HSE06 hybrid DFT run on InAlN2 (I-42d) finished: calculated electronic band gap = 2.57 eV [expt.: Al0.5In0.5N (alloy, wurtzite, P63mc): optical gap = 2.56 eV (film, sputtered on sapphire, degenerate n-type 10^20-10^21 cm-3, Burstein-Moss shifted)]
r2SCAN meta-GGA run on RhIrPt (P-3m1) finished: incompressibility = 306 GPa
the study of doping limits (r2SCAN+rVV10, against HSE06's band edges) run on BaHfSe3 (Pnma) finished: p-type pinning level E_pin − E_VBM = -0.71 eV, n-type dopability limit below the conduction-band minimum (CBM) = -0.91 eV
r2SCAN+rVV10 run on ordered CdTe0.125S1.875 (R3) finished: incompressibility = 68 GPa
r2SCAN meta-GGA run on RbCa2Mo2ReO12 (C2/c) finished: volume per atom = 14.5 Å3/atom
r2SCAN meta-GGA run on Mn3MoN4 (P-43m) finished: maximum atomic magnetic moment μ_max = 3.66 Bohr magnetons, saturation magnetization = 0.00 T, energetic preference for ferromagnetism over the lowest-lying alternative ordering = -393.1 meV per magnetic atom
r2SCAN meta-GGA run on V3Cu4 (I4/mmm) finished: heat of formation = 0.03 eV atom⁻¹
r2SCAN meta-GGA run on (01-11) Sr9Lu3ScGa2O18 surface (P-3c1) finished: surface energy σ = 1.16 J/m²
HSE06 hybrid DFT run on half-Heusler HfPtGe (F-43m) finished: calculated electronic band gap = 1.50 eV
r2SCAN+rVV10 run on KBiS2 (R-3m) finished: incompressibility = 45 GPa
r2SCAN meta-GGA run on Nb18N19 (C2) finished: volume per atom = 11.0 Å3/atom
r2SCAN meta-GGA run on NaLi4Mg4Zn5BeAl5Te20 (P1) finished: volume per atom = 30.4 Å3/atom
r2SCAN+rVV10 run on Cs2Sc3O2N2 (P-3m1) finished: calculated electronic band gap = 0.00 eV
DD-r2SCANH with spin-orbit coupling run on SrMgTe2 (P2/m) finished: calculated electronic band gap = 2.99 eV
r2SCAN+rVV10 run on Pb2NbSe2 (R3m) finished: calculated density = 8.71 g/cm3, atomization energy per atom = 4.31 eV atom⁻¹, electronic density of states at the Fermi level N(E_F) = 0.379 per eV per atom
r2SCAN meta-GGA run on HfZr3C3 (Pm-3m) finished: heat of formation = -0.82 eV atom⁻¹
r2SCAN meta-GGA run on ScV2O4 (R3m) finished: calculated electronic band gap = 0.07 eV
r2SCAN meta-GGA run on Co4Ge (R-3m) finished: incompressibility = 188 GPa
RPBE run on WRe5Ga6Si6 (Pmm2), (001) surface (remark: on the second side of (001), nearest to Ga) finished: activation barrier E_a for dissociating gaseous CO on the surface, calculated with the RPBE functional = 0.82 eV, DFT-RPBE CO dissociation barrier relative to the adsorbed molecule = 1.09 eV, CO dissociation TS energy (RPBE) = 0.82 eV, RPBE energy of CO fragments coadsorbed on neighboring sites = 0.20 eV
r2SCAN meta-GGA run on BaAu4Zn6 (P-6m2) finished: incompressibility = 89 GPa
r2SCAN meta-GGA run on KZnF3 (P63/mmc) finished: calculated density = 3.90 g/cm3, energy relative to competing phases = 21 meV/atom, atomization energy per atom = 3.81 eV atom⁻¹ [expt.: KZnF3 (perovskite, Pm-3m): density = 4.02 g/cm³]
r2SCAN meta-GGA run on Ti2TcFe (P4/mmm) finished: calculated density = 7.29 g/cm3, energy relative to competing phases = 7 meV/atom, atomization energy per atom = 5.45 eV atom⁻¹, electronic density of states at the Fermi level N(E_F) = 0.61 per eV per atom
the study of a defect (r2SCAN+rVV10, against HSE06's band edges, with one trapped carrier's self-interaction removed) run on ordered CdTe0.8Se0.2 (P3m1), Sb at the Te position finished: defect formation energy E_f (E_F at midgap, most favorable chemical potentials) = 0.87 eV
r2SCAN+rVV10 run on Bi4Se2S (R-3m) finished: heat of formation = -0.31 eV atom⁻¹